Simulation summary

| Formula | System | Functional | Remark | Electronic free energy relative to AbC AcB stacking with 3×10¹³ holes per cm² [meV per unit cell] | Electronic free energy relative to AbC AcB stacking with 1×10¹³ holes per cm² [meV per unit cell] | Electronic free energy relative to AbC AcB stacking with 0.3×10¹³ holes per cm² [meV per unit cell] | Electronic free energy relative to AbC AcB stacking with no carriers [meV per unit cell] | Electronic free energy relative to AbC AcB stacking with 0.3×10¹³ electrons per cm² [meV per unit cell] | Electronic free energy relative to AbC AcB stacking with 1×10¹³ electrons per cm² [meV per unit cell] |
|---|---|---|---|---|---|---|---|---|---|
| an antiparallel bilayer of HfS2 midway between AbC AcB and AbC BaC stacking | sites lettered from the bottom, anions in capitals, doped by two symmetric gates, carriers at 300 K, atoms held fixed | DFT (LDA) | not checked against measurements | 10.26 | 10.49 | 10.52 | 10.54 | 10.57 | 10.59 |